First-principles data

We ran r2SCAN on Hf5FeSb2 (space group I4/mcm) and found that its lowest antisite pair formation energy is 0.81 eV.